{"compound": "Ga2Ta5C3", "space_group": "R-3m", "method": "r2SCAN meta-GGA", "elastic shear modulus [GPa]": 142, "elastic modulus (E) [GPa]": 354}
{"compound": "Zr10Al3Sb3", "space_group": "P-62m", "method": "DFT (PBEsol)", "elastic shear modulus [GPa]": 61, "elastic modulus (E) [GPa]": 156}
{"compound": "HgC4N2H4Br2", "space_group": "C2/m", "method": "r2SCAN+D4", "elastic shear modulus [GPa]": 6, "elastic modulus (E) [GPa]": 16}
{"compound": "V5Mg8O16", "space_group": "C2/m", "method": "r2SCAN+U", "elastic shear modulus [GPa]": 108, "elastic modulus (E) [GPa]": 263}
{"compound": "MnFeSn4", "space_group": "I422", "method": "r2SCAN meta-GGA", "elastic shear modulus [GPa]": 51, "elastic modulus (E) [GPa]": 122}
{"compound": "NiHfGe", "space_group": "Pnma", "method": "r2SCAN meta-GGA", "elastic shear modulus [GPa]": 95, "elastic modulus (E) [GPa]": 240}
{"compound": "CaC2-type YC2", "method": "r2SCAN meta-GGA", "elastic shear modulus [GPa]": 47, "elastic modulus (E) [GPa]": 124}
{"compound": "LaMg4Rh2", "space_group": "P42/mnm", "method": "r2SCAN meta-GGA", "elastic shear modulus [GPa]": 24, "elastic modulus (E) [GPa]": 64}